DFT results

crystal, space group, case, functional, volume per atom [Å3/atom]
TiCo4Si3, I4/mmm, at a pressure of 9 GPa, CHGNet 0.3.0 (machine-learned potential), 10.7
Cr2FeGaN, P4/mmm, -, MACE-MPA-0 (machine-learned potential), 11.0
Pb5HgS6, C2/m, +0.8% (001) biaxial strain, PET-MAD-S 1.6 (machine-learned potential), 26.1
K2CdGeSe3S, Cm, -, PET-OMat-S (machine-learned potential), 28.4